{"formula": "amorphous oxide of In and Ga in the atomic ratio 1:5", "case": "Ga atom (bonded to 5 O; 3.54 Å from the defect) at an O vacancy (charge +2; the missing O was bonded to 1 In and 2 Ga; nearest metals In at 2.3 Å, Ga at 2.5 Å, Ga at 2.9 Å, Ga at 3.1 Å and Ga at 3.3 Å)", "xc": "HSE06 on r2SCAN geometries", "remark": "such values missed their lab check; a learned potential made the glass; includes a lasting rearrangement of the glass", "⁷¹Ga C_Q [MHz]": 7.5}
{"formula": "H-terminated Si(110) (one H per surface Si atom)", "case": "ordered monolayer of the alkene C6H12 (Si-H* + R-CH=CH2 → Si-CH2CH2R*, R = butyl), 4.79 molecules/nm², 2 per cell", "xc": "rev-vdW-DF2", "no. of gauche bonds in tails [per cell]": 0, "mean number of adsorbate–substrate bonds [per molecule]": 1, "average adsorbate–substrate bond length d(C–Si) [Å]": 1.92}
{"formula": "surface Si3H8 splitting into SiH3SiH2 and SiH3, all adsorbed, on Co/Si-terminated CoSi(100) precovered with 1.9 C5H5 (Cp) per nm²", "case": "surface cell area 1.56 nm²", "xc": "harmonic transition-state theory on optB88-vdW//rev-vdW-DF2", "remark": "the same calculation in rev-vdW-DF2 missed its lab check on clean surfaces' barriers; an adsorbate has partly split; an adsorbed state may be short-lived; it may split as it lands", "log10 of the rate constant of the forward reaction in s⁻¹ at 200 °C": 9.4, "log10 of the rate constant of the forward reaction in s⁻¹ at 300 °C": 10.0, "log10 of the rate constant of the forward reaction in s⁻¹ at 400 °C": 10.5}
{"formula": "the reaction Cu(hfac)(cod)(g) + Zn(C2H5)2(g) → Cu(s) + Zn(C2H5)(hfac)(g) + cod(g) + 1/2 C2H4(g) + 1/2 C2H6(g)", "case": "cod: 1,5-cyclooctadiene, hfac: hexafluoroacetylacetonate", "xc": "optB88-vdW//rev-vdW-DF2", "remark": "this method missed its lab check, putting depositions too far uphill", "ΔE_elec of reaction [eV]": -0.68, "ΔG_rxn (200 °C, each gas at 1 bar) [eV]": -1.47, "ΔG_rxn (300 °C, each gas at 1 bar) [eV]": -1.63, "ΔG_rxn (400 °C, each gas at 1 bar) [eV]": -1.78}
{"formula": "amorphous hydrogenated silicon carbide (a-SiC:H) containing 42 at.% hydrogen (Si40C44H60 model)", "case": "reaction Si-C + HBr → Si-Br + H-C of one molecule with one Si-C bond, selected Si–C bond, r = 1.88 Å, low TS energy, Si (attacked) bound to 3 C and 1 Si, C (leaving) bound to 2 H and 2 Si at 111°, 111° and 112° to the bond", "xc": "r2SCAN+rVV10", "remark": "barely checked against measurements; the glass is a bond-switching model; probably about 0.2 eV too low, to judge by coupled cluster on molecules", "E(TS) − E(free molecule) − E(empty glass) [eV]": 0.53, "barrier to reaction from the molecule's energetically most favourable state beside the bond [eV]": 0.83}
{"formula": "reaction Ru(acac)2(CO)2* → Ru(CH3C(O)CHC(CH2)O)(acac)(CO)2* + H* on Ru(10-15)", "case": "acac: acetylacetonate", "xc": "rev-vdW-DF2", "remark": "this method puts whole depositions too far uphill", "reaction energy with each species adsorbed separately [eV]": -1.94}
{"formula": "diamond-cubic Ge", "case": "Ta(Ge) center, defect charge +1, off-center Ta resembling an interstitial next to a vacancy, scattering by free carriers excluded, 1e20 defects per cm³", "xc": "HSE06 (partly with r2SCAN force constants) + T-matrix and Boltzmann transport", "remark": "the same calculation in r2SCAN missed its lab check on dopants that give free carriers; from a small supercell, whose images affect the defect strongly", "mode-averaged phonon-defect scattering rate at ν = 0.5 THz [ns⁻¹]": 0.088, "mode-averaged phonon-defect scattering rate at ν = 1 THz [ns⁻¹]": 1.7, "mode-averaged phonon-defect scattering rate at ν = 1.5 THz [ns⁻¹]": 18, "mode-averaged phonon-defect scattering rate at ν = 2 THz [ns⁻¹]": 88, "mode-averaged phonon-defect scattering rate at ν = 3 THz [ns⁻¹]": 150, "mode-averaged phonon-defect scattering rate at ν = 4 THz [ns⁻¹]": 160}
{"formula": "4H-CSi", "sg": "#186", "case": "Be(Si)-F(C), 4H polytype, charge +1, on the C site with 4 Si at 1.89 Å and the Si site with 4 C at 1.89 to 1.90 Å, atom: C with 1 Be at 1.80 Å and 3 Si at 1.84 to 1.85 Å, 1.8 Å from the defect", "xc": "PBEsol ΔSCF on r2SCAN geometries", "remark": "such values missed their lab check", "C 1s core-level shift relative to the same site in the perfect crystal [eV]": -0.43, "ΔE_B(C 1s) relative to the perfect-crystal C site average [eV]": -0.46}
{"formula": "H adatom on Ir(111) at an hfac precoverage of 2.5×10¹⁴ cm⁻²", "case": "1.61 nm² cell, hfac: hexafluoroacetylacetonate", "xc": "r2SCAN+rVV10//rev-vdW-DF2", "remark": "the same calculation in rev-vdW-DF2 missed its lab check on clean surfaces; the clean surface's cell may differ in width", "change in adsorbate binding energy from the clean surface (positive = weakened, negative = strengthened) [eV]": 0.04}
{"formula": "α-AlF3(01-12) at its sixfold-coordinated site", "case": "reaction Al* + 3 F* + HCl(g) → Al vacancy + AlF2Cl(g) + HF(g) at a top Al atom (originally bonded to 6 F), 1.92 nm² surface cell", "xc": "RPBE//r2SCAN+rVV10", "remark": "r2SCAN+rVV10 missed its lab check on which materials etch", "overall reaction energy per atom removed [eV]": 3.51}
{"formula": "a shorted capacitor of polar (Pca21) ZrO2 (001) between Ti-ended TiN(111) electrodes", "case": "8 cation planes thick, rock-salt TiN strained to fit the film, abrupt single-domain model, polarization counted from cubic fluorite, with 1 O removed for each outermost cation at its top interface, polarized toward the top interface", "xc": "r2SCAN+rVV10", "remark": "not checked against measurements; a band edge is near the Fermi level in r2SCAN+rVV10, so carriers may spill into the film; the film became distorted at an interface", "out-of-plane electric field E_film (negative if opposed to the polarization P) [MV/cm]": -4.1}
{"formula": "adsorption structure of HI on bare, non-hydroxylated m-ZrO2(-111)", "case": "molecular adsorbate, areal density 0.75 nm⁻²", "xc": "r2SCAN+rVV10", "remark": "not checked against measurements; at best metastable, as a reacted form is lower in r2SCAN+rVV10", "E_ads (negative for stable adsorption) [eV]": -0.53}
{"formula": "regular silicon-silicon bond near the interface of SiO2 on Si0.75Ge0.25(001) biaxially strained to match silicon", "case": "1.5 Å into the Si0.75Ge0.25 from interface 1, total charge 0, reaction: Si-Si + H2O → Si-OH + H-Si", "xc": "RPBE", "remark": "one path at one site in one model; a route with other bond changes is lower; HSE06 and r2SCAN have different tops; not checked against measurements", "ΔE_TS vs. neutral site + H2O(g) [eV]": 3.62}
{"formula": "interstitial O near the interface of HfO2 on GaN(0001)", "case": "1.0 Å into the amorphous HfO2 from interface 1, the Ga face, (0001), of GaN against HfO2, bonded to 2 Ga + 1 N at charge +2, bonded to 1 Ga + 2 Hf at charge -2", "xc": "HISS", "remark": "one site in one model; a metastable level in HSE06; its depth differs with its charge; the same calculation in HSE06 missed its lab check", "(+2/+1) charge transition level above the VBM of GaN [eV]": 0.92}
{"formula": "rutile O2Ti", "sg": "#136", "case": "Ga(Ti)-V(O), charge +2, spin 1/2, about C1 symmetry, nucleus: Ga with 5 O at 1.84 to 2.02 Å, part of the defect, 2.02 Å from the atom with the most spin", "xc": "PBEsol on HSE06 geometries", "⁶⁹Ga quadrupole coupling constant [MHz]": 23.4, "N↑ − N↓ in the atom's Voronoi cell [electrons]": -0.007}
{"formula": "gas-phase ligand exchange Rh(EtCp)(cod) + AlH3 → RhH(cod) + AlH2(EtCp)", "case": "cod: 1,5-cyclooctadiene", "xc": "PW6B95-D3(BJ)//ωB97X-D3(BJ)", "remark": "not checked against measurements; one step's saddle wasn't found in DFT", "H(TS) − ΣH(isolated starting reactants) at 298 K for step 1 of 2 on the singlet path [kJ mol⁻¹]": 1.4}
{"formula": "reaction 5 MoH2Cp2(g) + 3 SiCl4(g) + 28/3 H2(g) → Mo5Si3(s) + 50/3 CH3CCH(g) + 12 HCl(g)", "xc": "rev-vdW-DF2", "remark": "this method missed its lab check, putting depositions too far uphill", "ΔE_elec of reaction [eV]": 27.43, "ΔG_rxn (200 °C, each gas at 1 bar) [eV]": 16.00, "ΔG_rxn (300 °C, each gas at 1 bar) [eV]": 13.56, "ΔG_rxn (400 °C, each gas at 1 bar) [eV]": 11.16}
{"formula": "Al(111) with no preadsorbed species", "case": "band of the scissor of CH2 bonded to C and Ru (mixed with the C-C stretch of CH2 bonded to C and Ru; 2 modes per cell) at the reacting site after the step Ru(dmbd)(CO)3 → Ru(dmbd)(CO)2* + CO* (dmbd = 2,3-dimethylbutadiene), cell area 1.1 nm²", "xc": "r2SCAN+rVV10", "remark": "such values missed their lab check in r2SCAN+rVV10; the product may have lower forms", "intensity-weighted mean harmonic frequency [cm⁻¹]": 1503}
{"formula": "ordered Hf0.5Zr0.5O2", "sg": "#7", "case": "C(O)-C(O), polar orthorhombic phase, Hf and Zr in alternate (001) planes, charge +1, spin 1/2, on the O site with 2 Hf and 2 Zr at a mean 2.19 Å and the O site with 2 Hf and 2 Zr at a mean 2.19 Å, about C1 symmetry, nucleus: Zr with 5 O at 2.04 to 2.25 Å and 2 C at 2.24 to 2.27 Å, 2.24 Å from the atom with the most spin", "xc": "r2SCAN on HSE06 geometries", "remark": "hardly checked against measurements for such a metal; this charge is never the stable one; much of the isotropic part may be the PAW potential's error; the isotropic part is numerically unsure by about 3 MHz; the orbital term is left out, and may be large; the isotropic part lacks core polarization; in a test radical the isotropic part was over 25% off the all-electron value", "isotropic hyperfine parameter a for zirconium-91 [MHz]": 21.4}
{"formula": "reaction Ni(dmap)2* → Ni(dmap)* + dmap* on Ni/Si-terminated NiSi(111) precovered with 2.6 N(CH3)2 per nm²", "case": "1.54 nm² cell, dmap: 1-dimethylamino-2-propoxide", "xc": "harmonic transition-state theory on r2SCAN+rVV10//rev-vdW-DF2", "remark": "the same calculation in rev-vdW-DF2 missed its lab check on clean surfaces' barriers; the layer rearranges into a higher form than its reference, and a lower one may exist; may be too fast, as any rise to the separated fragments isn't counted", "log10 of the rate constant of the forward reaction in s⁻¹ at 200 °C": 9.5, "log10 of the rate constant of the forward reaction in s⁻¹ at 300 °C": 10.0, "log10 of the rate constant of the forward reaction in s⁻¹ at 400 °C": 10.4}
{"formula": "5-layer MoS2 with AbA BcB AbA CaC AcA stacking", "case": "stacking sequence read from the bottom up, capital letters denote anions", "xc": "rev-vdW-DF2", "remark": "not checked against measurements; this method probably binds layers somewhat too strongly", "interlayer binding energy E_b per interface [meV Å⁻²]": 22.69}
{"formula": "HfO2(-111) (monoclinic, hydroxylated, terminal OH 2.3/nm², bridging OH 2.3/nm²)", "case": "band of the antisymmetric Si-Cl stretch of Cl bonded to Si (2 modes per cell) at the reacting site after the step O-H* + Si2Cl6 → O-Si(SiCl3)Cl2* + HCl (SiCl3 = trichlorosilyl), cell area 1.3 nm²", "xc": "r2SCAN+rVV10", "remark": "the product may have lower forms", "mean bond length ⟨r⟩ of the stretching bonds [Å]": 2.051, "bond-projected interatomic force constant in Cartesian coordinates [eV/Å²]": 14.5}
{"formula": "amorphous InGaZnO_x (In/Ga/Zn molar ratio 1/3/2)", "case": "O atom (bonded to 3 Ga; 3.05 Å from the defect) at an O vacancy with one H 2.2 Å away (charge -1; as H on metal; the missing O was bonded to 3 Ga; the metals nearest to the vacant site are Ga at 1.6 Å, Ga at 1.6 Å, Ga at 2.5 Å, Ga at 3.2 Å and Ga at 3.3 Å)", "xc": "LAK on r2SCAN geometries", "remark": "such values missed their lab check; a learned potential made the glass; metals trap two of the electrons, and in HSE06 such forms are almost never as stable as charge +1", "C_Q(¹⁷O) [MHz]": 5.20}
{"formula": "wurtzite Al0.67Sc0.33N(0001) thin-film capacitor with its top and bottom Mo(110) electrodes shorted together", "case": "8 cation planes thick, ordered alloy with zigzag chains of the rarer cation, bcc Mo strained to fit the film, abrupt single-domain model, with 1/3 H added for each outermost cation at its top interface, polarized away from the top interface", "xc": "r2SCAN+rVV10", "remark": "not checked against measurements; includes any change in the interface's reconstruction", "uncorrected ΔE_H vs. stoichiometric interface and H2 (0 K) [eV per H added]": -0.04}